First-principles data

r²SCAN predicts that CrRh₂Si in #139 has a fractional change in magnetic moment per fractional change in volume of 1.01 and a bulk modulus −V(∂P/∂V) of 232 GPa. r2SCAN+rVV10 shifted to the HSE06 gap gives C₆H₁₃Cl₂NO in #2 a direct-transition absorption onset at α = 1 × 10⁴ cm⁻¹ of 6.60 eV, a calculated onset–gap separation (E_onset − E_gap) of 0.20 eV, a direct-transition absorption onset at α = 10 × 10⁴ cm⁻¹ of 7.74 eV, an optical absorption coefficient for vertical transitions at a wavelength of 589 nm of 0.00 per μm and a η_max of an ideal 0.5 μm thick solar cell (direct transitions only) of 0.0 %. r²SCAN gives MgZnGeO4 in P4122 an occupation n_2p per O atom of 5.2 and a centre of gravity of the occupied O 2p states with respect to the top of the valence band of -2.39 eV. r²SCAN gives Au₃BaIn₄ in #123 an imaginary part of the dielectric constant due to interband transitions at 0.5 eV of 38, an imaginary part of the dielectric constant due to interband transitions at 0.75 eV of 43, an imaginary part of the dielectric constant due to interband transitions at 1 eV of 35, an imaginary part of the dielectric constant due to interband transitions at 1.25 eV of 35, an imaginary part of the dielectric constant due to interband transitions at 1.5 eV of 24 and an imaginary part of the dielectric constant due to interband transitions at 2 eV of 17. r2SCAN+rVV10 gives Br₅MgRbSr in #15 an abs(C_Q) for Sr of 42.1 MHz, a frequency of the uppermost Sr NQR line of 7.02 MHz, a V_zz(Mg) of 0.46 ×10²¹ V/m², a quadrupole asymmetry parameter for magnesium of 0.88, an abs(C_Q) for Mg of 2.19 MHz and a frequency of the uppermost Mg NQR line of 0.592 MHz. r2SCAN+rVV10 predicts that Bi2SbTe in R-3m has a colour parameter L* of 96, an a* value of 0.00, a colour coordinate b* of 0.00 and a CIELAB chroma of 1. r2SCAN+rVV10 predicts that Bi₂Pd₃Sr₂ in #12 has a plasma energy ħω_p of 3.56 eV, a Fermi-surface rms average of v_F of 5.20 ×10⁵ m/s, a ρ·λ of 21.8 ×10⁻¹⁶ Ω m², a smallest intraband plasma frequency of 2.22 eV, a largest principal value of ω_p of 4.61 eV and a ρλ product along the best axis of 14.4 ×10⁻¹⁶ Ω m². r²SCAN predicts that CuMnPtZn in #216 has an imaginary part of the dielectric constant due to interband transitions at 3 eV of 13 and an imaginary part of the dielectric constant due to interband transitions at 5 eV of 6.3. r²SCAN gives HfZr2O in Pnna an imaginary part of the dielectric constant due to interband transitions at 3 eV of 14 and an imaginary part of the dielectric constant due to interband transitions at 5 eV of 7.7. r²SCAN gives Ga₄Pd₂RhY in #166 an average volume per atom of 16.8 Å³/atom. r²SCAN predicts that BaGaNdO₇Zn₃ in #186 has an occupation n_5p per Ba atom of 5.9, a centre of gravity of the occupied Ba 5p states with respect to the top of the valence band of -11.55 eV, an occupation n_5d per Nd atom of 1.2, a centre of gravity of the occupied Nd 5d states with respect to the top of the valence band of -2.64 eV, an occupation n_3d per Zn atom of 9.9 and a centre of gravity of the occupied Zn 3d states with respect to the top of the valence band of -4.33 eV. r²SCAN gives La8Co2Pt3 in C2/m an occupation n_5d per Pt atom of 8.9 and an E_F-referenced center of mass of the occupied Pt 5d partial DOS of -3.81 eV. r²SCAN predicts that Ho3Pd2Ga9 in Immm has an imaginary part of the dielectric constant due to interband transitions at 0.5 eV of 64, an imaginary part of the dielectric constant due to interband transitions at 0.75 eV of 42, an imaginary part of the dielectric constant due to interband transitions at 1 eV of 32, an imaginary part of the dielectric constant due to interband transitions at 1.25 eV of 33, an imaginary part of the dielectric constant due to interband transitions at 1.5 eV of 34 and an imaginary part of the dielectric constant due to interband transitions at 2 eV of 34. r²SCAN predicts that BiCaIO₂ in #63 has a G of 21.6 GPa, a Young modulus of 55.8 GPa, a Poisson's ratio σ of 0.29, a density of 6.23 g/cc, a bulk modulus −V(∂P/∂V) of 40.9 GPa and a universal elastic anisotropy index of 2.2. In experiments on Tl4GeS4 (monoclinic), the density is 6.74 g/cm³ (directly measured density). r2SCAN+rVV10 predicts that Tl4GeS4 in Cc has a G of 6.8 GPa, a Young modulus of 18.7 GPa, a Poisson's ratio σ of 0.37, a density of 6.88 g/cc, a bulk modulus −V(∂P/∂V) of 23.0 GPa and a universal elastic anisotropy index of 2.4. r2SCAN+rVV10 shifted to the HSE06 gap predicts that BrCl₃PtRb₂ in #38 has a long-wavelength limit of the optical refractive index n_∞ of 1.74, an electronic dielectric constant of 3.02, an index of refraction n for 589 nm light of 1.77, a long-wavelength birefringence of 0.173, a birefringence (λ = 589 nm) of 0.193 and an Abbe number (ν_d) of 31.